- Nb4Ir4Ga2BiSb (I-4): r2SCAN+rVV10 (remark: doubtful) average electron effective mass 0.27 m0
- Li2TeCl6 (P-31m), nanosheet, 3-layer stack: vdW-DF3-opt1 average electron effective mass 0.95 m0
- Cs3RbMg4P4 (I4mm): DFT-HSE06 average electron effective mass 0.28 m0
- GaB4As4Sb (I-4): DFT-HSE06 average electron effective mass 0.29 m0